Simulation summary

[SevenNet-l3i5 (machine-learned potential)] Mg₄ZnTe₅ (R3m): bulk elastic modulus = 33 GPa